Simulation summary

Formula, Space group, Theory, Result
Ni3ZnB4O10, "P1, no. 1", r2SCAN+U, largest on-site spin moment (sphere-integrated) 1.72 μ_B
Sc4Cu2AuZn, R-3m, r2SCAN, bulk resistivity times mean free path along the axis where the product is largest 12.1 ×10⁻¹⁶ Ω m²